First-principles data

| Crystal | System | Theory | Remark | Thermochemical threshold energy at 0 K [eV] |
|---|---|---|---|---|
| gas-phase dissociative ionization e⁻ + Rh(hfac)(CO)2 → Rh(hfac)(CO)⁺ + CO + 2 e⁻ | hfac: hexafluoroacetylacetonato | r2SCAN-D4//ωB97X-D3(BJ) | not checked against measurements | 10.88 |
| OH⁻ formation via B atom loss upon electron attachment to gas-phase B(OH) | - | CCSD(T)//ωB97X-D3(BJ) | not checked against measurements | 4.90 |